DFT results

Task: estimate the r2SCAN meta-GGA result for ordered Hf₀.₇₅Zr₀.₂₅O₂ (P2/m).
Answer: hole effective mass (harmonic mean over directions) 2.035 m_e

Q: What does HSE06 hybrid DFT give for NaLiSrSe₂ (sodium lithium strontium selenide) (P3m1)?
A: The calculated band gap is 3.63 eV.

Task: estimate the vdW-DF3-opt1 result for HfZrSn2S8 (Cm).
Answer: atomic volume 22.6 A^3/atom

Q: What does PET-OMAD-S (machine-learned potential) give for SrTiPt₂Ga intermetallic (I4̄m2) (-1.5% biaxial strain in the (001) plane, other dimensions held)?
A: The ΔE vs. the undeformed cell is 6.054 meV atom⁻¹ and the half-trace of the in-plane stress tensor (compression negative) is -3.397 GPa.

Task: estimate the GW (G0W0@r2SCAN) result for Mg2Cd3Se5 (R-3m).
Answer: calculated band gap 0.91 eV

Q: What does TPSSh give for SnCO₂Cl (C2/m)?
A: The calculated band gap is 3.27 eV.

Task: estimate the HSE06 hybrid DFT result for ordered LaNiGe₀.₅Si₀.₅ (P6̄m2).
Answer: lowest optical phonon frequency at Γ (imaginary shown as negative) 70.60 cm-1

Task: estimate the DFT (PBEsol) result for Al₄N₃P (Pm) (-1.5% biaxial strain in the (001) plane).
Answer: ΔE vs. the undeformed cell 5.079 meV atom⁻¹ and half-trace of the in-plane stress tensor (compression negative) -4.396 GPa

Q: What does DFT (PBEsol) give for Hf₅Pt₃ intermetallic (P4̄m2) (+1% uniaxial strain along [001]) (remark: without LO-TO splitting)?
A: The highest phonon wavenumber at q = 0 (without LO–TO splitting) is 233 cm-1.

Task: estimate the DFT (PBEsol) result for NaBHfO₄ (I4̄).
Answer: conduction-band effective mass 0.59 m_e

Q: What does HSE06 hybrid DFT give for ordered In₀.₇₅Ga₀.₂₅P₀.₇₅As₀.₂₅ (Pm) (-2.25% biaxial strain in the (001) plane) (remark: without LO-TO splitting)?
A: The highest phonon wavenumber at q = 0 (without LO–TO splitting) is 361 cm-1.

Q: What does r2SCAN meta-GGA give for GaHg₂CuTeS₃ (P1)?
A: The maximum zone-centre phonon frequency ω_max of the modelled cell is 325.7 cm-1 and the excess enthalpy over a mechanical mixture of I4̄ CuHg₂GaTe₄ and I4̄ CuHg₂GaS₄ is 23.09 meV atom⁻¹.

Task: estimate the DFT (PBEsol) result for ordered Y₂In₀.₅Ga₁.₅Se (Pm).
Answer: polycrystalline longitudinal elastic wave velocity vl 4.759 km s⁻¹, transverse sound velocity vt of the polycrystalline aggregate 2.795 km s⁻¹ and Debye temperature ΘD from the average sound velocity 327.7 K

Q: What does PET-MAD-S 1.6 (machine-learned potential) give for Rb₂PdHg₂Cl₈ (rubidium palladium mercury chloride) (C2/m) (+0.75% shear strain between [010] and [001])?
A: The ΔE vs. the undeformed cell is 0.026 meV atom⁻¹ and the σ_shear is 0.032 GPa.

Task: estimate the r2SCAN meta-GGA result for CaDyIr2Al (C2).
Answer: calculated band gap 0.00 eV

Task: estimate the PET-OMat-S (machine-learned potential) result for B2 RhAl (Pm-3m) (+2% uniaxial strain along [110]).
Answer: atomic volume 13.6 A^3/atom

Q: What does PET-MAD-S 1.6 (machine-learned potential) give for ordered ZnS₀.₂₅Se₀.₅Te₀.₂₅ (Pmm2) (+1.2% shear strain between [100] and [010]) (remark: without LO-TO splitting)?
A: The highest phonon wavenumber at q = 0 (without LO–TO splitting) is 290 cm-1.

Q: What does r2SCAN meta-GGA give for FrRb₂I₃ (francium rubidium iodide) (P3̄m1)?
A: The atomic volume is 54.4 A^3/atom.

Q: What does PET-MAD-S 1.6+D3(BJ) (machine-learned potential) give for LiCd₂InTe₄ (lithium cadmium indium telluride) (I4̄2m)?
A: The second-order elastic constant C44 is 18.68 GPa, the Hill-averaged Poisson ratio is 0.331, the polycrystalline longitudinal elastic wave velocity vl is 3.048 km s⁻¹, the transverse sound velocity vt of the polycrystalline aggregate is 1.532 km s⁻¹ and the Debye temperature ΘD from the average sound velocity is 159.0 K.

Q: What does r2SCAN meta-GGA give for Ca₃Cd₂As₄ (calcium cadmium arsenide) (C2/m)?
A: The ρ_calc is 4.915 g/cm3, the average nearest-neighbor distance ⟨dNN⟩ is 2.755 Å, the lattice parameter a is 15.68 Å, the length of lattice vector b is 4.347 Å, the cell length c is 6.945 Å and the ∠(a, c) of the conventional cell is 113.0 °.

Task: estimate the HSE03 result for KCuO (potassium copper oxide) (Cmcm).
Answer: calculated band gap 2.34 eV

Q: What does DFT (PBEsol) give for Cs2KLa3Te6 (C2/m)?
A: The atomic volume is 40.6 A^3/atom.

Task: estimate the DFT (PBEsol) result for MgRhZn intermetallic (Amm2).
Answer: E_f -0.39 eV per atom

Task: estimate the mBJ result for ordered Sr₃Si₀.₅Ge₀.₅O (Imm2).
Answer: calculated band gap 0.58 eV

Q: What does MACE-MPA-0 (machine-learned potential) give for Ag2GeSn (P4/mmm)?
A: The bulk modulus K is 61 GPa.

Task: estimate the DFT (PBEsol) result for CsYBiH (cesium yttrium bismuth hydride) (P3m1).
Answer: bulk modulus K 16 GPa

Task: estimate the LDA (VWN) result for Cd₅Cu intermetallic (P4/mmm) (on the lattice of Au5Cu).
Answer: density of states within about 0.2 eV of the Fermi energy 0.316 states/eV per atom

Q: What does DFT (PBEsol) give for Zr₆AuGa intermetallic (Pm3̄)?
A: The density of states within about 0.2 eV of the Fermi energy is 0.894 states/eV per atom, the modulus of rigidity (Hill average) is 61.91 GPa, the Young's modulus E in the Hill approximation is 158.4 GPa, the second-order elastic constant C11 is 228.9 GPa, the second-order elastic constant C12 is 64.80 GPa and the second-order elastic constant C44 is 51.20 GPa.

Q: What does r2SCAN meta-GGA give for AgAu₅In₂ intermetallic (I4/mmm) (remark: without LO-TO splitting)?
A: The highest phonon wavenumber at q = 0 (without LO–TO splitting) is 145 cm-1.

Q: What does r2SCAN meta-GGA give for CaAg₄P₂ (calcium silver phosphide) (Cmmm) (-0.8% biaxial strain in the (001) plane)?
A: The longest center-to-vertex distance in the Ag coordination polyhedron is 2.931 Å and the strain perpendicular to the (001) plane is 0.831 %.

Task: estimate the MACE-MPA-0 (machine-learned potential) result for HgLaPO (P4/nmm).
Answer: lowest optical phonon frequency at Γ (imaginary shown as negative) 33.83 cm-1

Q: What does PBEsol+DMFT give for Co₂N (dicobalt nitride) (Pnnm) (+2.4% biaxial strain in the (001) plane, other dimensions held)?
A: The maximum PM-phase persistent d-shell moment is 0.363 μB, the maximum short-time (τ = 0) d-shell moment is 1.581 μB and the quasiparticle mass enhancement 1/Z is 1.752.